{"compound": "monoclinic ZrSeTe", "space_group": "C2/m", "method": "r2SCAN+rVV10", "avg. NN distance at the Zr site (6 neighbors) [Å]": 2.799}
{"compound": "α-ZrBaP₂O₈", "method": "HSE", "avg. NN distance at the Zr site (6 neighbors) [Å]": 2.071}
{"compound": "monoclinic Pt₂ZrS₂Se₄", "space_group": "C2/m", "method": "r2SCAN+D3(BJ)", "avg. NN distance at the Zr site (6 neighbors) [Å]": 2.606}
{"compound": "monoclinic ZrSrP₂O₈", "space_group": "C2/m", "method": "r²SCAN", "avg. NN distance at the Zr site (6 neighbors) [Å]": 2.083}